We ran DFT (PBEsol) on cubic CuNi₂Si (Fm3̄m) (on the lattice of LiNi2Si) and found that its DOS within ~0.2 eV of E_F is 0.490 states/eV per atom, its average v_F is 6.290 10⁵ m/s and its maximum local spin moment is 0.000 μ_B.